Compound, Space group, Method, Result
orthorhombic Hf2TaRh5, Pbam, r²SCAN, number of 5d electrons per hafnium atom in filled states 2.8; DOS-weighted average of E − E_F over occupied Hf 5d states -3.34 eV; number of 5d electrons per tantalum atom in filled states 3.6; DOS-weighted average of E − E_F over occupied Ta 5d states -3.66 eV; number of 4d electrons per rhodium atom in filled states 8.3; DOS-weighted average of E − E_F over occupied Rh 4d states -3.13 eV
triclinic C6H6B2O4F2, P-1, r²SCAN+rVV10, number of 2p electrons per oxygen atom in filled states 4.9; occupied O 2p band center relative to the valence band maximum -4.43 eV; number of 2p electrons per fluorine atom in filled states 5.3; occupied F 2p band center relative to the valence band maximum -5.60 eV